compound & space group & system & method & remark & result \\
\hline
IGZO (InGaZnO4) & P2/m, #10 & O self-interstitial complexed with a substitutional Al impurity at the Ga site, Ga and Zn ordered in rows, charge +2, atom: Zn with 5 O at 1.94 to 2.29 Å, 2.8 Å from the defect & PBEsol ΔSCF on r2SCAN geometries & such values missed their lab check, which had only other elements & change in zinc 2p binding energy from its perfect-crystal value 0.98 eV \\
Al7BN8 & Cm, #8 & substitutional Ta impurity at the B site, ordered alloy & DFT-HSE06 & spin-orbit coupling matters here, and is left out; less sure for a partly filled d or f shell; a charge may not be stable; the carriers may be the host's own; the host's gap may be too narrow & acceptor ionization energy (−1/0) 4.75 eV; transition level ε(−1/0) measured down from the CBM 0.30 eV; transition level ε(−2/−1) measured from the VBM 4.91 eV; transition level ε(−2/−1) measured down from the CBM 0.15 eV \\
gaseous CH3F & - & - & PBE0-D3(BJ) & - & dipole moment μ 1.78 D; HOMO energy level -9.87 eV; calculated H-L gap 9.78 eV; ZPE correction to the electronic energy 103.2 kJ/mol; S°(298 K) 223 J/(mol K); harmonic frequency of the mode with the highest IR intensity 1090 cm⁻¹ \\
W(NtBu)2(NMe2)2 adsorbed on TiN(111), with a full layer of NH in the places of the next N & - & molecular adsorption, coverage 0.68 nm⁻² & r2SCAN+rVV10 & not checked against measurements; an idealized termination & E_ads (negative for stable adsorption) -0.98 eV \\
gas-phase ion-pair formation e⁻ + Si(O)Me2 → Si(O)Me⁻ + CH3⁺ + e⁻ & - & - & PBE0-D3(BJ)//ωB97X-D3(BJ) & not checked against measurements & 0 K thermochemical limit for the reaction 11.77 eV \\
Ir(111): cyclo[C(CHCH)CHCHCHCH]* → cyclo[C(CHC)CHCHCHCH]* + H* & - & - & harmonic transition-state theory on optB88-vdW//rev-vdW-DF2 & the same calculation in rev-vdW-DF2 missed its lab check on barriers & base-10 logarithm of the forward reaction rate constant in s⁻¹ at 200 °C 8.0; base-10 logarithm of the forward reaction rate constant in s⁻¹ at 300 °C 8.9; base-10 logarithm of the forward reaction rate constant in s⁻¹ at 400 °C 9.6; log10 of the reverse rate coefficient in s⁻¹ per surface site at 300 °C, for unit coverages of the reacting species 8.6 \\
Co + Ba system (two neutral atoms in free space) & - & lowest potential curve found, separated-atom asymptote set to zero & scalar-relativistic CCSD(T) & not checked against measurements & pair potential V(r) at r = 1 Å 147.3 eV; pair potential V(r) at r = 1.1 Å 89.47 eV; pair potential V(r) at r = 1.2 Å 54.89 eV; pair potential V(r) at r = 1.3 Å 33.65 eV; pair potential V(r) at r = 1.4 Å 20.31 eV; pair potential V(r) at r = 1.5 Å 11.89 eV \\
silicon-rich amorphous SiN:H network in which H makes up 13% of the atoms (Si52N56H16 cell) & - & reaction Si-H + H2O → Si-OH + H2 of one molecule with one Si-H bond, at one 1.48 Å bond picked as typical, with the attacked Si bonded to 1 H, 2 N and 1 Si, and the leaving H to 1 Si & rev-vdW-DF2 on r2SCAN+rVV10 geometries & barely checked against measurements; the glass is a bond-switching model; probably about 0.2 eV too low, to judge by coupled cluster on molecules & energy of the activated complex relative to the free gas and the bare glass 1.35 eV; reaction barrier measured from the molecule's most stable state beside the bond 1.39 eV \\
gas-phase dissociative electron attachment e⁻ + SnMe(NMe2) → SnMe + NMe2⁻ & - & - & B2GP-PLYP-D3(BJ)//ωB97X-D3(BJ) & not checked against measurements & 0 K thermochemical limit for the reaction 2.33 eV \\
Ge(100)-2×1 with the dangling bond of every dimer atom saturated by one Cl & - & etch step (*Ge)2(*GeCl)GeCl + NH3(g) → (*Ge)2(*GeCl)Ge(NH2) + HCl(g) (NH3 replacing Cl), 1.28 nm² slab model & transition-state theory on HSE06-D3(BJ)//r2SCAN+rVV10 with a ωB97M-V cluster correction & r2SCAN+rVV10 missed its lab check on barriers; the products lie above the transition state; the saddle may be that of another motion & log10(r/s⁻¹) for barrier crossing per vacant site from the gas at 1 Torr and 25 °C -6.8; log10(r/s⁻¹) for barrier crossing per vacant site from the gas at 1 Torr and 250 °C -3.2; log10(r/s⁻¹) for barrier crossing per vacant site from the gas at 1 Torr and 600 °C -1.1; log₁₀[k(25 °C)/s⁻¹] for reaction from the adsorbed complex -1.0; log₁₀[k(250 °C)/s⁻¹] for reaction from the adsorbed complex 4.6; log₁₀[k(600 °C)/s⁻¹] for reaction from the adsorbed complex 7.6 \\
Al + Nb system (two neutral atoms in free space) & - & lowest electronic state obtained, classical binary collision, repulsive part of the potential only, energy in the centre-of-mass frame & scalar-relativistic PBE0 & not checked against measurements & transport cross section at 100 eV 3.77 Å²; transport cross section at 300 eV 2.18 Å²; transport cross section at 1000 eV 1.04 Å²; transport cross section at 3000 eV 0.494 Å² \\
peracetic acid (PAA) oxidation of the Si–Si bond of the Si model cluster Si(OH)F2–SiH3 in aqueous solution & - & 3 more waters included explicitly, 1 mol dm⁻³ etchant, oxidation proceeds stepwise & ωB97M-V/C-PCM//B3LYP-D4 & this method missed its lab check & Gibbs free energy of the reactant complex relative to the separated reactants at 25 °C 17.4 kJ/mol; G(TS1) − G(separated reactants) for Si–O bond formation with H transfer at 25 °C 57.1 kJ/mol; free energy of the adduct intermediate relative to the isolated reactants at 25 °C 49.2 kJ/mol; ΔG(TS2) vs. separated reactants (Si–O forming, Si–Si and O–O breaking, 25 °C) 68.0 kJ/mol; ΔG_PC relative to isolated reactants (T = 25 °C) -523.9 kJ/mol \\
silanol-terminated SiO2(101) in the α-cristobalite structure, α_OH = 4.9 OH/nm² (single silanols only) & - & reaction La-O-H* + HfCl4 → La-O-HfCl3* + HCl (next cycle's ligand exchange; following O-H* + LaCp3 → O-La(C5H5)2* + CpH and then O-La(C5H5)2* + H2O → O-La(C5H5)(OH)* + CpH and then O-La(C5H5)(OH)* + H2O → O-La(OH)2* + CpH; the grafted La is bonded to two O and two OH of the surface), lateral cell area of 1.63 nm² & rev-vdW-DF2//r2SCAN+rVV10 & r2SCAN+rVV10 missed its lab check on barriers; a higher saddle may lie on the way; a lower path may exist; other bonds change too; the reference surface relaxed to a lower form & E_a from the adsorbed state 1.76 eV; E_TS − E(separated reactants) -0.52 eV; ΔE‡_rev (adsorbed products) 0.01 eV; overall barrier height, largest energy difference between any state and a later, higher one, counting desorption 2.09 eV \\
gaseous MoI3⁻ & - & quintet, anion of: molybdenum triiodide & ωB97X-D3(BJ) & - & vibrational zero-point energy 0.046 eV \\
wurtzite-phase bulk ZnO & - & cell fully optimized at zero pressure & PBEsol on r2SCAN+rVV10 geometries & not checked against measurements & optical permittivity normal to (0001) 4.97 \\
Sn + Re system (two neutral atoms in free space) & - & head-on impact, CM-frame energies, lowest electronic state obtained & scalar-relativistic ωB97M-V & not checked against measurements; lacks spin-orbit coupling, which matters here & turning-point distance for a collision energy of 1 eV 2.061 Å; turning-point distance for a collision energy of 3 eV 1.960 Å; turning-point distance for a collision energy of 10 eV 1.773 Å; turning-point distance for a collision energy of 30 eV 1.541 Å; turning-point distance for a collision energy of 100 eV 1.248 Å \\
rutile TiO2 with 1 Al for Ti and 1 Ta for Ti in 8 formula units & - & lowest arrangement found, (101) film clamped to the lattice of MoO2, space group P1 & DFT-PBEsol & not checked against measurements; for one orientation of the dopants & lowest optical phonon frequency ω(Γ) for the 24-atom cell with no LO-TO correction 39 cm⁻¹; highest zone-centre optical phonon frequency in the 24-atom cell without LO-TO splitting 798 cm⁻¹ \\
amorphous Ga2O3 & - & Ga atom (with a share of the trapped electrons; neighbours O at 1.90, 1.94, 2.07 and 2.34 Å; nearest metal Ga at 2.46 Å; 1.66 Å from the defect) at an O vacancy (charge 0; the missing O was bonded to 3 Ga; nearest metals Ga at 1.1 Å, Ga at 1.7 Å, Ga at 2.6 Å, Ga at 3.1 Å and Ga at 3.5 Å) & DFT-r2SCAN & such values missed their lab check; a learned potential made the glass & C_Q(⁷¹Ga) -25.7 MHz; η_Q 0.55 \\
H abstraction from adsorbed cyclo[CH2CH2CH2CH2CH2CH2CHCH] giving adsorbed cyclo[CH2CH2CH2CHCH2CH2CHCH] and adsorbed H on Al-terminated θ-CuAl2(001) & - & - & optB88-vdW//rev-vdW-DF2 & the same calculation in rev-vdW-DF2 missed its lab check & activation barrier relative to the adsorbed reactant 1.94 eV; transition-state level on the energy profile, with the gas-phase reactant as zero 0.65 eV \\
bond scission of adsorbed CH2C(O)CHC(C)O that gives CHC(O)CHC(C)O* and H* on molybdenum (111) & - & - & harmonic transition-state theory on rev-vdW-DF2 & this method missed its lab check on barriers & base-10 logarithm of the forward reaction rate constant in s⁻¹ at 200 °C 2.6; base-10 logarithm of the forward reaction rate constant in s⁻¹ at 300 °C 4.5; base-10 logarithm of the forward reaction rate constant in s⁻¹ at 400 °C 5.9; log10 of the reverse rate coefficient in s⁻¹ per surface site at 300 °C, for unit coverages of the reacting species 4.2 \\
InAu2Zr2 & P4/mbm, #127 & crystal structure from r2SCAN & DFT-r2SCAN & - & average carrier speed at the Fermi level 4.56 ×10⁵ m/s \\
polar orthorhombic (Pca21) ZrO2 with Y on 12.5% of the cation sites and compensating vacancies on 3.12% of the O sites, with the dopants filling adjacent cation planes in turn, normal to the polar phase's b axis & - & stress-free, Zr28Y4O62 cell, single domain, axis 1 the long one and 3 along the polarization as counted from fluorite & DFT (LDA) & not checked against measurements; the polar phase is strongly distorted; functionals disagree widely & piezoelectric charge coefficient (d33) 4.5 pm/V; effective piezoelectric coefficient d33,f of a clamped film along c 6.62 pm/V \\
gaseous SO2 & - & name: sulfur dioxide & binary-encounter-Bethe (BEB) theory on Hartree-Fock orbitals with an ωB97M-V threshold & not checked against measurements & maximum total EI cross section 4.96 Å²; energy of the electron-impact ionisation cross-section maximum 96 eV \\
amorphous In-Ga-Zn oxide (In:Ga:Zn = 2:1:2) & - & Ga atom (neighbours O at 1.83, 1.90 and 1.91 Å; nearest metal Zn at 2.86 Å; 1.88 Å from the defect) with the most spin in its sphere at an O vacancy (charge +1; the missing O was bonded to 1 In and 2 Ga; nearest metals Ga at 1.7 Å, Ga at 1.9 Å, In at 2.6 Å, Ga at 3.1 Å and Zn at 3.4 Å) & DFT-r2SCAN & not checked against measurements; a learned potential made the glass; this method's Ga and In couplings were 30 to 70% too small in two measured radicals; the isotropic part lacks core polarization; this form is never the stable one in HSE06 & ⁶⁹Ga Fermi-contact hyperfine constant 1094 MHz; ⁶⁹Ga hyperfine tensor eigenvalue closest to zero 1035 MHz; ⁶⁹Ga hyperfine principal value (intermediate in magnitude) 1041 MHz; largest-magnitude principal value of the ⁶⁹Ga hyperfine tensor 1207 MHz \\